DFT results

Calculations on a (001) superlattice of rock-salt SrO and BaO (1 and 1 cation planes in turn, stress-free, space group P4mm, pseudocubic axes a ≤ b) with PBEsol (remark: not checked against measurements) yield an a-axis lattice constant of 5.303 angstrom, a lattice parameter b of 5.303 angstrom, a cell length c of 5.391 angstrom and a V/Z of 37.90 Å³.

Calculations on the first transition state in the aqueous oxidation of the Si-Ge bond of Si(GeH3)(OH)2-GeH3 (a cluster model of SiGe) by H2O2 with HCl (3 further explicit waters, etchant at 1 mol/L, its parts already together, multistep oxidation; at this point: Si-O forms and H transfer) with ωB97M-V/SMD//B3LYP-D4 yield a WBI(Si–Ge_leaving) of 0.90, an IAO partial charge of the central Si of 1.09 e, an IAO-derived partial atomic charge on the Ge being displaced of 0.17 e and a Wiberg bond index (WBI) for the incipient Si–O bond of 0.45.